{"compound": "(001) Pt2Hf surface", "space_group": "I4/mmm", "method": "r2SCAN meta-GGA", "specific surface energy [J m⁻²]": 1.8}
{"compound": "Sr6NaO6F", "space_group": "P1", "method": "GGA-PBEsol", "theoretical band gap Eg [eV]": 3.6}